First-principles data

## VOBr (Pmmn)
r2SCAN+U+rVV10 results
in-plane electron mass: 3.0 m_e
electron DOS mass mde: 8.0 m_e
300 K effective density of conduction-band states NC: 5.6e+20 per cm³
ΔE to next CB (same spin): 0.01 eV
effective hole mass: 3.3 m_e
intralayer hole effective mass: 2.3 m_e